Computed values

calcium tantalum nitride CaTaN2 (R-3m), (11-20) face, film thickness 9.4 Å by HISS+SOC => WF 2.15 eV
Y3AuAl3Si2 (P-62m), (10-10) surface, 6.0 Å film by r2SCAN+SOC (remark: doubtful) => WF 2.95 eV
intermetallic Y4Zn3Sn (10-10) surface (R-3m), film thickness 4.4 Å by HSE06 => WF 3.27 eV
zirconium copper germanide Zr2CuGe4 (Cmcm), (001) face, film thickness 9.4 Å by PBEsol => WF 4.32 eV
intermetallic Ru5Ir (10-10) surface (P-62m), film thickness 12.1 Å by r2SCAN => WF 4.37 eV
intermetallic CuZn3Ga (010) surface (Cmcm), film thickness 11.5 Å by r2SCAN => WF 4.15 eV
palladium zinc silicide Pd6ZnSi (I4/mmm), (100) face, film thickness 10.1 Å by HSE03 => WF 4.88 eV
tantalum niobium phosphide Ta2NbP3 (R32), (10-10) face, film thickness 4.9 Å by r2SCAN => WF 4.37 eV
Al2GaHf3PdRh2 (010) surface (Amm2), film thickness 6.2 Å by r2SCAN => WF 4.19 eV
CSi6Sn3 (010) surface (Imm2), film thickness 5.9 Å by HSE06 (remark: doubtful) => WF 4.71 eV
intermetallic MoCo2Al (110) surface (Fm-3m), film thickness 8.2 Å by r2SCAN => WF 4.82 eV
diindium selenide, thin (001)-oriented layer, t ≈ 9 Å, outermost In atoms replaced with Ag by WC => WF 4.64 eV
intermetallic BaCd, thin (110)-oriented layer, ca. 9 Å thick by optPBE-vdW => WF 2.83 eV
Ti2InS (R3m), (11-20) surface, 8.4 Å film by r2SCAN => WF 3.54 eV
La8Zn (I4/mmm), (110) surface, 7.5 Å film by vdW-DF => WF 2.01 eV
zirconium palladium germanide Zr2PdGe2 (P4/mbm), (100) face, film thickness 13.2 Å by PBEsol => WF 3.54 eV
yttrium manganese aluminum silicide Y3MnAl3Si2 (P-62m), (10-10) face, film thickness 5.9 Å by PBEsol (remark: not the ground state) => WF 3.29 eV
intermetallic La4Zn3Ga (11-20) surface (R-3m), film thickness 5.2 Å by PBEsol => WF 2.88 eV
In2Ga2STe3 (R3m), (11-20) surface, 8.3 Å film by PBEsol => WF 4.45 eV
titanium germanide TiGe (Cmcm), (001) face, film thickness 9.2 Å by GAM => WF 3.74 eV
Ta3V3Rh2 (R32), (10-10) surface, 10.0 Å film by r2SCAN+SOC => WF 4.11 eV
intermetallic Ag2Al (110) surface (C2/c), film thickness 8.2 Å by r2SCAN (remark: doubtful: a label or description may not fit the structure that was computed) => WF 4.26 eV
intermetallic Ir2CoZn (11-20) surface (R3m), film thickness 6.7 Å by PBEsol => WF 4.62 eV
intermetallic Sc2Cu2Sn (101) surface (P4/mbm), film thickness 9.3 Å by PBEsol => WF 3.33 eV